Computed values

## CuYP$_2$S$_6$ monolayer isostructural with monolayer CuInP$_2$S$_6$, relaxed from a polar start, dipole pointing up
HSE06 on r2SCAN+rVV10 geometries results
remark: not checked against measurements; another form is lower than the polar one
2D sheet polarization normal to the plane (positive toward the top): 4.5 pC/m
voltage of the top-side vacuum with respect to the bottom-side vacuum: 0.508 V

## magnesium and tungsten co-doped zinc blende AlN, 25 at.% Mg and 8.33 at.% W on the cation sublattice, stress-free, one quasi-random Al32Mg12W4N48 cell
PBEsol results
remark: not checked against measurements
relative energy with respect to the wurtzite phase: 0.1 meV per formula unit

## 2H-MoTe2 (P63/mmc) with V on 3.12% of the Mo sites (4.1×10²⁰ cm⁻³), bulk layered crystal, periodic array of neutral dopants, at the undoped r2SCAN+rVV10 lattice, no spin-orbit coupling
TASK on r2SCAN+rVV10 geometries results
remark: the same calculation in HSE06 missed its lab check
computed dopant-induced band-gap change ΔE$_g$ between host-derived band edges: -0.038 eV

## gaseous CoCl(tmeda), name: chloro(tetramethylethylenediamine)cobalt
G0W0@ωB97X-D3(BJ)//ωB97X-D3(BJ) results
remark: not checked against measurements
binding energy of occupied level 31 counted down from the HOMO, degenerate levels counted once: 21.7 eV
binding energy of occupied level 32 counted down from the HOMO, degenerate levels counted once: 22.4 eV
binding energy of occupied level 33 counted down from the HOMO, degenerate levels counted once: 23.3 eV
binding energy of occupied level 34 counted down from the HOMO, degenerate levels counted once: 23.8 eV
binding energy of occupied level 35 counted down from the HOMO, degenerate levels counted once: 24.9 eV
binding energy of occupied level 36 counted down from the HOMO, degenerate levels counted once: 29.1 eV

## monoclinic zirconia, tantalum atom occupying a zirconium lattice site adjacent to a carbon atom occupying an oxygen lattice site, charge -1, on the O site with 4 Zr at 2.15 to 2.27 Å, atom: Ta with 1 C at 1.98 Å and 6 O at 2.01 to 2.27 Å, part of the defect
r²SCAN results
QTAIM atomic charge of Ta in the ground state: 2.67 e

## gaseous IrH(EtCp)(CH3)(CO)
ωB97X-D3(BJ) results
permanent dipole moment: 3.36 D

## non-polar orthorhombic (Pbcn) HfO2 with Al on 6.25% of the cation sites and V on 6.25% of the cation sites, stress-free, one quasi-random Hf28Al2V2O64 cell
r2SCAN+rVV10 results
remark: not checked against measurements
ΔE relative to the polar Pca2_1 phase: 3.8 meV per formula unit

## w-aluminum nitride, missing nitrogen atom adjacent to a germanium atom occupying an aluminum lattice site, charge +1, spin 1/2, about Cs symmetry, nucleus: Ge with 3 N at 1.93 Å, part of the defect and with the most spin
HSE06 results
remark: the isotropic part lacks core polarization
⁷³Ge Fermi contact hyperfine interaction: -414 MHz
⁷³Ge axial hyperfine parameter b (defined by A∥ = a + 2b): -9.60 MHz

## missing Si atom close to the HfSiO$_4$/Si(001) heterointerface, 4.6 Å into the Si from interface 1, the upper (001) face of Si against HfSiO4, at a site bonded to 4 Si
r²SCAN results
remark: one site in one model; a nearby site is lower; a lower state of another sort isn't counted; not converged with the cell's size; the same calculation in HSE06 missed its lab check
defect effective U parameter centered on charge state +1: 0.23 eV
defect effective U parameter centered on charge state 0: 0.56 eV
defect effective U parameter centered on charge state -1: 0.31 eV

## α-cristobalite SiO2(101) with 4.9 single silanols per nm², band of the Ga-O stretch of OH bonded to Ga (one mode per cell) at the reacting site after the step Ga-O-H* + HfCl4 → Ga-O-HfCl3* + HCl (earlier: GaMe3 binds at O-H and loses Me as CH4, then H2O replaces the grafted group's Me with OH, releasing CH4 (twice)), 1.6 nm² cell
r2SCAN+rVV10 results
remark: such values missed their lab check in r2SCAN+rVV10; the product may have lower forms; less sure, as it couples to atoms that were held
harmonic normal-mode frequency: 673 cm^-1

## nickel in Fm$\bar{3}$m, in tension along [100], other stresses relaxed
RPBE results
Cauchy stress at 1% tensile strain: 1.56 GPa
Cauchy stress at 2.5% tensile strain: 4.04 GPa
Cauchy stress at 5% tensile strain: 8.15 GPa
Cauchy stress at 7.5% tensile strain: 12.2 GPa
Cauchy stress at 10% tensile strain: 16.1 GPa
Cauchy stress at 12.5% tensile strain: 19.4 GPa

## hafnium oxide in Pca2$_1$, silicon atom occupying a hafnium lattice site adjacent to a silicon atom occupying a hafnium lattice site, charge -2, C1 symmetry, local vibrational mode: the 6th highest of 7
r²SCAN results
remark: its lab check passed, but had no case like this; may lie within the host's longitudinal optical band
harmonic frequency shift Δω of the defect with a ³⁰Si–³⁰Si pair relative to ²⁸Si–²⁸Si: -3.9 cm^-1

## 4H-SiC in P63mc, La on C's site, 4H polytype, hexagonal (h) C site, charge +2, 1 unpaired electron, La relaxed off the site
r²SCAN results
La displacement from the ideal lattice site: 0.65 Å

## unsupported 8-cation-layer Hf$_{0.5}$Zr$_{0.5}$O$_2$ (001) slab cleaved from the tetragonal P42/nmc phase, indexed on a 3.6 × 3.6 × 5.2 Å cell, Hf and Zr in alternate planes, with 2 × (O replaced by 2 F) on each face per 26 Å² cell
HSE06 on r2SCAN+rVV10 geometries results
remark: not checked against measurements; it may have no barrier to the lower form; only metastable; the k-mesh can miss a band edge
ionization energy of the surface with the higher vacuum level: 9.24 eV
ionization energy (IE) on the side with the lower vacuum energy: 9.20 eV
E$_{vac}$ − E$_{CBM}$ at the surface with the higher vacuum level: 3.63 eV
electron affinity of the surface with the lower vacuum level: 3.59 eV

## cluster of 6 Mg atoms on the clean β-Mo$_2$N(001) surface, unreacted with the surface
r2SCAN+rVV10 results
remark: this method missed its lab check; a larger cell may hold a lower, longer shape; the slab's magnetism may be an artefact
heaped or upright form energy, taken relative to the flat-lying form: 1.15 eV

## MgO in Fm-3m, Pd on Mg's site, net spin 2 μB at charge 0 and 1 μB at charge -1
HSE06 results
configuration coordinate displacement ΔQ for the 0/-1 transition: 1.51 amu^½ Å
maximum displacement of any atom between the q = 0 and q = -1 geometries: 0.18 Å